formula  system  method  remark  quadrupole coupling C_Q of ¹¹⁵In [MHz]  field-gradient asymmetry η
a-InGaZnO₄ (cooling rate 3 K/ps)  In atom (bonded to 6 O; to 5 O without the defect; 3.09 Å from the defect) at an O vacancy (charge 0; the missing O was bonded to 3 In and 1 Zn; nearest metals Zn at 1.7 Å, In at 1.8 Å, In at 2.6 Å, In at 3.1 Å and In at 3.3 Å)  r²SCAN  such values missed their lab check, which had only other elements; a learned potential made the glass  273  0.70